{"compound": "orthorhombic Ni₂Si", "space_group": "Pnma, orthorhombic", "system": "one Ar atom captured by the Si monovacancy, Ar adjacent to 10 Ni and 2 Si", "method": "r2SCAN", "d_min(Ar-Ni) [Å]": 2.43, "d_min(Ar-Si) [Å]": 3.10, "Ar–vacancy distance (vacancy on the nearest ideal Si site) [Å]": 0.07}